Calculated properties

Within PBEsol, cubic sodium molybdenum fluoride (NaMoF6) (space group No. 225) is found to have a heat of formation of -2.64 eV per atom.
triclinic Hg2GeSiAs4 (space group No. 1) was studied in r2SCAN (remark: doubtful: it includes the strain energy of another functional's geometry), where its heat of formation equals 0.06 eV per atom.
tetragonal cesium rubidium technetium oxide (CsRb2TcO4) (space group No. 82) was studied in mBJ, where its calculated Eg (direct) equals 1.822 eV.
MoCo2Al (space group Fm-3m) (spins up-down-up-down) was studied in PBEsol, where its magnetic moment per atom equals 0.00 μB per atom.
monoclinic calcium chromium sulfide (CaCr2S4) (space group No. 10) (spins 120° spiral) was studied in AM05, where its magnetic moment per atom equals 0.00 μB per atom.
tetragonal K2NaHfOF5 (space group No. 107) was studied in PBEsol, where its V/N equals 15.6 A^3/atom.
Within PBEsol, triclinic magnesium copper indium sulfide (MgCu2In2S5) (space group No. 1) (P1 order) is found to have a V/N of 21.2 A^3/atom.
Rh3NiAl6 (space group Amm2) (at 12 GPa) was studied in HSE06, where its V/N equals 12.6 A^3/atom.